| Crystal | Space group | Method | Elastic shear modulus [GPa] | Young's modulus [GPa] |
|---|---|---|---|---|
| Zr₁₀Ir₉AuGe₂Sb₈ | Cm | r2SCAN+rVV10 | 74 | 193 |